First-principles data

| compound | space group | system | method | remark | result |
|---|---|---|---|---|---|
| anatase titanium dioxide | I4<sub>1</sub>/amd, No. 141 | Cr replacing Ti (Cr<sub>Ti</sub>), overall spin moment 1 μB when the defect charge is +1, 2 μB when it is 0 | r2SCAN | such barriers missed their lab check, and real ones can be far lower | ΔE<sub>b</sub> for e⁻ capture (Marcus), initial charge state +1 0.12 eV |
| HfZrO<sub>4</sub> (HZO) | Pc, No. 7 | N at an interstitial site (N<sub>i</sub>), spin state with total moment 1 μB for defect charge +2 and 0 μB for defect charge +1, metastable form of the defect at charge +1 | r2SCAN | from an extrapolated curve; such barriers missed their lab check, and real ones can be far lower | ΔE<sub>b</sub> for e⁻ capture (Marcus), initial charge state +2 0.88 eV |
| GaAs (gallium arsenide) | - | Ru at an interstitial site (Ru<sub>i</sub>), overall spin moment 0 μB when the defect charge is +2, 1 μB when it is +1 | HSE06 | such barriers missed their lab check, and real ones can be far lower | ΔE<sub>b</sub> for e⁻ capture (Marcus), initial charge state +2 1.12 eV; classical hole-capture energy barrier from the crossing of the configuration-coordinate curves, initial charge +1 0.00 eV; Marcus barrier for valence-band hole capture by the +1 charge state 0.00 eV |
| InGaZnO<sub>4</sub> (IGZO) | P2/m, No. 10 | O-O pair (O<sub>i</sub>–O<sub>i</sub>), no cation disorder, net spin moment 0 μB in charge state 0 and 1 μB in charge state -1, charge state 0 being a metastable configuration | DD-r2SCAN | a lower electronic state was found; it has rearranged away from the named sites; one charge is never the lowest (negative U); the pair isn't bound at some charges; one vibration describes it poorly; from an extrapolated curve; such barriers missed their lab check, and real ones can be far lower | ΔE<sub>b</sub> for e⁻ capture (Marcus), initial charge state 0 0.37 eV; Marcus barrier for valence-band hole capture by the -1 charge state 0.08 eV |
| α-quartz GeO2 | P3121 | vacancy of Ge, net spin 1 μB at charge -1 and 0 μB at charge -2, in a metastable form at charge -1 | HSE06 | one charge is never the lowest (negative U); the carrier changes its orbital on the way; one vibration describes it poorly; from an extrapolated curve; such barriers missed their lab check, and real ones can be far lower | ΔE<sub>b</sub> for e⁻ capture (Marcus), initial charge state -1 0.01 eV; Marcus barrier for valence-band hole capture by the -2 charge state 0.25 eV |
| AlN (aluminum nitride) | - | H-Zn pair (H<sub>i</sub>–Zn<sub>Al</sub>), spin state with total moment 0 μB for defect charge 0 and 1 μB for defect charge -1, metastable form of the defect at charge 0 | r2SCAN | one charge is never the lowest (negative U); other motions may carry the capture; one vibration describes it poorly; from an extrapolated curve; such barriers missed their lab check, and real ones can be far lower | Marcus barrier for valence-band hole capture by the -1 charge state 0.00 eV |
| hexagonal La2O3 | P-3m1 | Ge on La's site, net spin 0 μB at charge +1 and 1 μB at charge 0 | HISS | one charge is never the lowest (negative U); the carrier changes its orbital on the way; the host also self-traps holes; from an extrapolated curve; such barriers missed their lab check, and real ones can be far lower | Marcus barrier for valence-band hole capture by the 0 charge state 0.84 eV |
| monoclinic HfO2 | P21/c | Ca on Hf's site next to interstitial F, net spin 1 μB at charge -2 and 0 μB at charge -3, in a metastable form at charge -2 | r2SCAN | one charge is never the lowest (negative U); from an extrapolated curve; such barriers missed their lab check, and real ones can be far lower | ΔE<sub>b</sub> for e⁻ capture (Marcus), initial charge state -2 0.67 eV |
| β-silicon nitride | P6<sub>3</sub>/m, No. 176 | C-C pair (C<sub>Si</sub>–C<sub>Si</sub>), spin state with total moment 0 μB for defect charge 0 and 1 μB for defect charge -1, metastable form of the defect at charge -1 | r2SCAN | one charge is never the lowest (negative U); the pair isn't bound at some charges; other motions may carry the capture; such barriers missed their lab check, and real ones can be far lower | ΔE<sub>b</sub> for e⁻ capture (Marcus), initial charge state 0 0.23 eV |
| h-boron nitride | P6<sub>3</sub>/mmc, No. 194 | antisite B on the N sublattice (B<sub>N</sub>), overall spin moment 1 μB when the defect charge is -1, 0 μB when it is -2 | DD-r2SCAN | one vibration describes it poorly; other motions may carry the capture; such barriers missed their lab check, and real ones can be far lower | ΔE<sub>b</sub> for e⁻ capture (Marcus), initial charge state -1 0.01 eV |
| m-zirconia | - | Ni replacing Zr (Ni<sub>Zr</sub>), overall spin moment 2 μB when the defect charge is -2, 1 μB when it is -3 | DD-r2SCAN | the carrier changes its orbital on the way; one vibration describes it poorly; from an extrapolated curve; such barriers missed their lab check, and real ones can be far lower | ΔE<sub>b</sub> for e⁻ capture (Marcus), initial charge state -2 0.34 eV |
| α-quartz silica | - | Ge-Al pair (Ge<sub>Si</sub>–Al<sub>Si</sub>), overall spin moment 1 μB when the defect charge is 0, 0 μB when it is -1 | HSE06 | such barriers missed their lab check, and real ones can be far lower | Marcus barrier for valence-band hole capture by the -1 charge state 0.02 eV |
| bixbyite In2O3 | Ia-3 | Ti on In's site next to a vacancy of In, on the In site with 6 O neighbours at a mean 2.18 Å and the In site with 6 O neighbours at a mean 2.19 Å, net spin 1 μB at charge -1 and 0 μB at charge -2, in a metastable form at charge -1 | DD-r2SCAN | one charge is never the lowest (negative U); the host also self-traps holes; such barriers missed their lab check, and real ones can be far lower | Marcus barrier for valence-band hole capture by the -2 charge state 0.16 eV |
| CdTe (cadmium telluride) | - | As replacing Te (As<sub>Te</sub>), overall spin moment 1 μB when the defect charge is 0, 0 μB when it is -1 | HSE06 | one charge is never the lowest (negative U); from an extrapolated curve; such barriers missed their lab check, and real ones can be far lower | ΔE<sub>b</sub> for e⁻ capture (Marcus), initial charge state 0 2.38 eV; classical hole-capture energy barrier from the crossing of the configuration-coordinate curves, initial charge -1 0.00 eV; Marcus barrier for valence-band hole capture by the -1 charge state 0.00 eV |
| 4H-SiC | P63mc | Al on C's site, on the quasi-cubic site of C, net spin 1 μB at charge +4 and 2 μB at charge +3 | HSE06 | it has rearranged away from the named sites; the spin is unsure; one vibration describes it poorly; such barriers missed their lab check, and real ones can be far lower | ΔE<sub>b</sub> for e⁻ capture (Marcus), initial charge state +4 0.90 eV; classical hole-capture energy barrier from the crossing of the configuration-coordinate curves, initial charge +3 0.23 eV; Marcus barrier for valence-band hole capture by the +3 charge state 0.09 eV |
| Si (silicon) | - | Si-As pair (Si<sub>i</sub>–As<sub>Si</sub>), overall spin moment 1 μB when the defect charge is 0, 0 μB when it is -1 | HISS | it has rearranged away from the named sites; other motions may carry the capture; such barriers missed their lab check, and real ones can be far lower | ΔE<sub>b</sub> for e⁻ capture (Marcus), initial charge state 0 0.11 eV; Marcus barrier for valence-band hole capture by the -1 charge state 1.36 eV |
| tetragonal SrTiO3 | I4/mcm | vanadium (V, which isn't a vacancy) on Ti's site, net spin 0 μB at charge +1 and 1 μB at charge 0 | r2SCAN | the carrier changes its orbital on the way; depends on the cell's size; may include a distortion of the host itself; such barriers missed their lab check, and real ones can be far lower | ΔE<sub>b</sub> for e⁻ capture (Marcus), initial charge state +1 0.02 eV; classical hole-capture energy barrier from the crossing of the configuration-coordinate curves, initial charge 0 0.23 eV; Marcus barrier for valence-band hole capture by the 0 charge state 0.18 eV |